{"formula": "K3ClBr2", "sg": "P-3m1, #164", "case": "at 0.5 GPa", "xc": "DFT-LDA", "static permittivity": 4.7}
{"formula": "CsLiI2", "sg": "P4/nmm, #129", "case": "+3% uniaxial strain along [001], other dimensions held", "xc": "DFT (PBEsol)", "static permittivity": 8.7}
{"formula": "CsHO", "sg": "Cmc21, #36", "xc": "DFT (PBEsol)", "static permittivity": 12.7}
{"formula": "CdHgS2", "sg": "C2, #5", "case": "+2.4% biaxial strain in the (010) plane, other dimensions held", "xc": "DFT (PBEsol)", "remark": "doubtful", "static permittivity": 27.5}
{"formula": "PbB2SnO6", "sg": "R-3, #148", "case": "+2% uniaxial strain along [0001]", "xc": "DFT (r2SCAN)", "static permittivity": 14.9}
{"formula": "Cs2K2OI2", "sg": "I4/mmm, #139", "xc": "r²SCAN+D3(BJ)", "static permittivity": 6.2}
{"formula": "CaAlGaTe4", "sg": "Ama2, #40", "xc": "DFT (r2SCAN)", "remark": "doubtful", "static permittivity": 14.2}
{"formula": "ilmenite CdSnO3", "case": "-1.2% biaxial strain in the (10-10) plane", "xc": "DFT (PBEsol)", "remark": "doubtful", "static permittivity": 12.5}
{"formula": "Mg4SeTe3", "sg": "I-42m", "xc": "DFT (PBEsol)", "static permittivity": 7.9}
{"formula": "CsNaCdSe2", "sg": "I-4m2, #119", "xc": "DFT (PBEsol)", "remark": "doubtful", "static permittivity": 11.8}
{"formula": "Li3ClI2", "sg": "Imm2, #44", "case": "-0.75% biaxial strain in the (001) plane", "xc": "DFT (PBEsol)", "static permittivity": 5.1}
{"formula": "ZrGeO4", "sg": "Cmmm, #65", "case": "-1.5% biaxial strain in the (001) plane", "xc": "GAM", "static permittivity": 33.0}